crystal & symmetry & case & theory & remark & result \\
\hline
TaSi2 & P6222 & free-standing 0.47 nm diameter [0001] nanowire, 8 atoms per repeat, as Ta3Si5 & RPBE on rescaled r2SCAN geometries & not checked against measurements & formation energy per atom relative to the bulk compound at 0 K (chemical potential of excess atoms taken from tantalum metal) 1.549 eV atom⁻¹; nominal-area surface energy γ (0 K, excess atoms at the chemical potential of bulk Ta metal) 2.00 J/m² \\
TiSi2 & Cmcm & free-standing 4.28 nm thick (010) film, 31 atomic layers, both faces Si-terminated and cut 1.99 Å above the next Ti layer & RPBE on rescaled r2SCAN geometries & not checked against measurements & E − E_bulk per atom (0 K, μ of excess atoms set to that of diamond-cubic Si) 0.066 eV atom⁻¹; excess energy per unit nominal surface area at 0 K with diamond-structure silicon as the reference for surplus atoms 1.56 J/m² \\
PtAl2 & Fm-3m & free-standing 0.63 nm thick (110) film, 3 atomic layers & PBEsol on rescaled r2SCAN geometries & not checked against measurements & energy ΔE above the bulk crystalline phase (T = 0 K) 0.528 eV atom⁻¹; excess energy normalized by the nominal surface area at 0 K 1.55 J/m² \\
ZrN & Fm3̄m, no. 225 & free-standing (100) slab, 2.98 nm thick,, 13 atomic layers & PBEsol on rescaled r2SCAN geometries & not checked against measurements & energy ΔE above the bulk crystalline phase (T = 0 K) 0.079 eV atom⁻¹; excess energy normalized by the nominal surface area at 0 K 1.59 J/m² \\
Pt2Si & I4/mmm & free-standing 1.09 nm diameter [100] nanowire, 24 atoms per repeat, as Pt16Si8 & PBEsol on rescaled r2SCAN geometries & not checked against measurements & energy ΔE above the bulk crystalline phase (T = 0 K) 0.641 eV atom⁻¹; excess energy normalized by the nominal surface area at 0 K 1.83 J/m² \\
HfN & Fm3̄m, no. 225 & free-standing (111) slab, 1.17 nm thick,, 9 atomic layers, both faces Hf-terminated & r2SCAN & not checked against measurements; magnetic here, unlike the bulk, perhaps spuriously & formation energy per atom relative to the bulk compound at 0 K (chemical potential of excess atoms taken from hafnium metal) 0.253 eV atom⁻¹; nominal-area surface energy γ (0 K, excess atoms at the chemical potential of bulk Hf metal) 2.07 J/m² \\
Cu₂Al₃ & P3̄m1, no. 164 & freestanding [21̄1̄0]-oriented nanowire, 0.56 nm in diameter,, 7 atoms per repeat, as Al4Cu3 & RPBE on rescaled r2SCAN geometries & not checked against measurements & formation energy per atom relative to the bulk compound at 0 K (chemical potential of excess atoms taken from copper metal) 0.724 eV atom⁻¹; nominal-area surface energy γ (0 K, excess atoms at the chemical potential of bulk Cu metal) 1.08 J/m² \\
Al3Ir & P63/mmc & free-standing 0.6 nm diameter [2-1-10] nanowire, 8 atoms per repeat, as Al6Ir2 & r2SCAN & not checked against measurements & energy ΔE above the bulk crystalline phase (T = 0 K) 1.283 eV atom⁻¹; excess energy normalized by the nominal surface area at 0 K 2.03 J/m² \\
Co & Fm3̄m, no. 225 & freestanding [110]-oriented nanowire, 0.99 nm in diameter,, 18 atoms per repeat & r2SCAN on rescaled PBEsol geometries & not checked against measurements & energy ΔE above the bulk crystalline phase (T = 0 K) 0.727 eV atom⁻¹; excess energy normalized by the nominal surface area at 0 K 2.69 J/m² \\
PtAl & P2₁3, no. 198 & free-standing (110) slab, 3.1 nm thick,, 54 atomic layers, both faces Al-terminated and cut 0.65 Å above the next Al/Pt layer & RPBE on rescaled r2SCAN geometries & not checked against measurements & energy ΔE above the bulk crystalline phase (T = 0 K) 0.095 eV atom⁻¹; excess energy normalized by the nominal surface area at 0 K 1.58 J/m² \\
Pd2Al3 & P-3m1 & free-standing 0.63 nm diameter [0001] nanowire, 10 atoms per repeat, as Al6Pd4 & RPBE on rescaled r2SCAN geometries & not checked against measurements & energy ΔE above the bulk crystalline phase (T = 0 K) 0.855 eV atom⁻¹; excess energy normalized by the nominal surface area at 0 K 1.31 J/m² \\
TaC & Fm3̄m, no. 225 & free-standing (110) slab, 1.74 nm thick,, 11 atomic layers & RPBE on rescaled r2SCAN geometries & not checked against measurements & energy ΔE above the bulk crystalline phase (T = 0 K) 0.242 eV atom⁻¹; excess energy normalized by the nominal surface area at 0 K 2.98 J/m² \\